1. yttrium iron carbide Y2Fe17C3 [R-3m]: r2SCAN net spin moment 1.91 Bohr magnetons per atom
2. NaCuMn3Se4 [Cm]: r2SCAN net spin moment 0.00 Bohr magnetons per atom
3. lithium beryllium arsenide LiBeAs [P63mc]: r2SCAN net spin moment 0.00 Bohr magnetons per atom
4. titanium aluminum carbide TiAl4C4 [P-3m1]: PBE net spin moment 0.00 Bohr magnetons per atom
5. Ge3O4F4 [Pm]: r²SCAN+rVV10 net spin moment 0.00 Bohr magnetons per atom
6. gorceixite (BaAl3(HPO4)(PO4)(OH)6) [Cm]: r²SCAN+rVV10 net spin moment 0.00 Bohr magnetons per atom
7. rubidium manganese nitride RbMn2N2 [I4/mmm]: r2SCAN net spin moment 0.00 Bohr magnetons per atom
8. manganese titanium oxide Mn2TiO6 [Pm]: r²SCAN+rVV10 net spin moment 0.00 Bohr magnetons per atom
9. lanthanum nickel copper germanide LaNi3Cu2Ge3 [Cmcm]: r2SCAN net spin moment 0.00 Bohr magnetons per atom
10. Hf-Os-Cu-Al compound Hf2Os2CuAl2 [I4mm]: r2SCAN net spin moment 0.00 Bohr magnetons per atom
11. Ge2Si7Cl [R-3m]: r²SCAN+rVV10 net spin moment 0.00 Bohr magnetons per atom
12. TlBH4 [F-43m]: r2SCAN net spin moment 0.00 Bohr magnetons per atom